According to DFT (r2SCAN), Ca2Pt2InGe3 (Cm) (remark: metallic, and in good metals electrons carry most of the heat) has a bulk over shear modulus of 2.03, a longitudinal sound speed of 3.68 km/s, a transverse sound speed of 2.01 km/s, a mean sound speed of 2.24 km/s, a Debye temperature of 246 K and a minimum lattice thermal conductivity of 0.58 W/(m K). At the DFT (r2SCAN) level, monoclinic Pd₄Pt₃Ga (#12) shows a mean Bader basin volume (Pd) of 14.6 Å³, a mean Bader basin volume (Pt) of 17.0 Å³ and a mean Bader basin volume (Ga) of 10.3 Å³. At the DFT (r2SCAN) level, hexagonal Zr₃RhPdAuZn₃ (#174) shows a states at the Fermi level of 0.51 per eV per atom. At the r2SCAN+rVV10 level, triclinic HgAtF (#2) shows an electrons per atom (filled shells, Hg 5d) of 9.9, a band centre from the valence band top (filled shells, Hg 5d) of -6.06 eV, an electrons per atom (filled shells, At 6p) of 5.3, a band centre from the valence band top (filled shells, At 6p) of -1.72 eV, an electrons per atom (filled shells, F 2p) of 5.7 and a band centre from the valence band top (filled shells, F 2p) of -4.00 eV. According to DFT (r2SCAN), tetragonal Sc₃Mg₁₂Zr (#123) has an interband ε2 (3 eV) of 12 and an interband ε2 (5 eV) of 5.0. According to r2SCAN+U, Mn4OF8 (Cc) has a gap slope with pressure of -55.0 meV/GPa, a theoretical gap slope with log volume of 1.65 eV, a theoretical least direct gap slope with log volume of 1.65 eV, a log moment slope with log volume of 0.03 and a hydrostatic bulk modulus of 29.9 GPa. According to DFT (r2SCAN), TiTa4W5 (P4/mmm) has a states at Fermi level with spin-orbit coupling of 0.94 per eV per atom and a cohesive energy with spin-orbit coupling of 7.31 eV/atom. According to DFT (r2SCAN), rhombohedral magnesium nitride chloride (Mg₂NCl) (#166) has an electrons per atom (filled shells, N 2p) of 5.1, a band centre from the valence band top (filled shells, N 2p) of -1.53 eV, an electrons per atom (filled shells, Cl 3p) of 5.7 and a band centre from the valence band top (filled shells, Cl 3p) of -4.66 eV.